Q: What does DFT-r2SCAN give for Cu3Na3P2Se2S6 [P1]?
A: The formation energy is -0.66 eV/atom.

Q: What does BLYP give for Al2AgLiSe4 [I-42m]?
A: The shear modulus (Hill average) is 19.00 GPa, the Young's modulus (Hill average) is 49.38 GPa, the elastic constant C11 is 58.33 GPa, the elastic constant C12 is 38.24 GPa and the elastic constant C13 is 29.77 GPa.

Q: What does r2SCAN+rVV10 give for Au3Ti [Pmmn] (remark: doubtful: it includes the strain energy of another functional's geometry)?
A: The formation energy is -0.36 eV/atom.

Q: What does MACE-MPA-0 (machine-learned potential) give for LuLaP2 [R-3m] (P2/m chemical order, 50% hetero-pairs)?
A: The volume is 24.1 Å³/atom.